Simulation summary

According to r²SCAN, SrLaAu₂ (space group No. 123) has a Fermi-level DOS including spin-orbit effects of 0.75 per eV per atom.
According to r²SCAN, MoPt3Zn2 (space group P4/mmm) has a Fermi-level DOS including spin-orbit effects of 0.44 per eV per atom.
According to r²SCAN, PdPt₉Zn₂ (space group No. 123) has a Fermi-level DOS including spin-orbit effects of 0.84 per eV per atom.
According to r²SCAN, Ni₄Sb (space group No. 74) has a Fermi-level DOS including spin-orbit effects of 0.94 per eV per atom.